Compound	Space group	System	Functional	Remark	Surface energy [J/m²]
La₂Rh₃Ge(101̄0) surface	P6₃/mmc	14.6 Å slab	DFT-PBEsol	-	1.41
Y₂PTe(112̄0) surface	P6₃/mmc	6.1 Å slab	DFT-HSE06	doubtful: it includes the strain energy of another functional's geometry	1.18
Pd₅Ag₂(001) surface	C2/c	7.1 Å slab	rev-vdW-DF2	doubtful: it includes the strain energy of another functional's geometry	1.76
BaTiV₂O₈(101̄0) surface	P3̄m1	4.8 Å slab	r2SCAN+D3(BJ)	-	1.98
KSrBi(101̄0) surface	P6₃/mmc	15.3 Å slab	DFT-r2SCAN	-	0.85
WNi3Zn2	P4/mmm	(101) surface, 12.9 Å film	DFT-r2SCAN	-	2.38
MnNi₂(001) surface	I4₁/amd	10.8 Å slab	DFT-r2SCAN	doubtful: it includes the strain energy of another functional's geometry	2.09
Ba₂N₂F(010) surface	C2/c	4.1 Å slab	PET-MAD-S 1.6 (machine-learned potential)	-	0.58
ZrMnPt₂(100) surface	I4/mmm	12.0 Å slab	DFT (LDA)	doubtful: it includes the strain energy of another functional's geometry	2.44
Ag₈Ge(100) surface	I4/mmm	4.3 Å slab	DFT (LDA)	doubtful: it includes the strain energy of another functional's geometry	1.34
MgSn4Te5	R-3m	(11-20) surface, 8.8 Å film	SCAN+rVV10	doubtful: it includes the strain energy of another functional's geometry	0.31
Mn₂FeAl₃(110) surface	P4/mmm	6.0 Å slab	DFT-HSE06	doubtful: it includes the strain energy of another functional's geometry	1.07
Co₂PtNiAl₂(110) surface	P4mm	7.9 Å slab	MACE-MPA-0 (machine-learned potential)	-	1.86
Y₄CoPd(001) surface	C2/c	10.2 Å slab	DFT-HSE06	doubtful: it includes the strain energy of another functional's geometry	1.07
CeCoC2	Cc	(010) surface, 10.4 Å film	DFT-PBEsol	-	1.55
Ba₄Au₃(101̄1) surface	R3̄m	9.4 Å slab	DFT-r2SCAN	-	0.47
W4AlSe8	F-43m	(001) surface, 15.2 Å film	HSE03	doubtful: it includes the strain energy of another functional's geometry	0.28
barite-type BaCrO₄(100) surface	-	4.5 Å slab	rMS-RPBEl	doubtful: it includes the strain energy of another functional's geometry	0.19
AgCu5	P4/mmm	(110) surface, 3.7 Å film	r2SCAN+SOC	doubtful: it includes the strain energy of another functional's geometry	1.51
KLiMgO2	C2/m	(110) surface, 9.5 Å film	MACE-MPA-0+D3(BJ) (machine-learned potential)	-	1.49
FePt5	P-62m	(10-10) surface, 12.4 Å film	SevenNet-0 (machine-learned potential)	-	1.56
MgGa(112̄0) surface	P6̄m2	4.7 Å slab	vdW-DF2	doubtful: it includes the strain energy of another functional's geometry	0.38
CoPt₃(110) surface	Pmmm	4.4 Å slab	MACE-MPA-0 (machine-learned potential)	-	1.73
L12 PdCu3	Pm-3m	(311) surface, 5.5 Å film	MEAM (force field)	-	1.54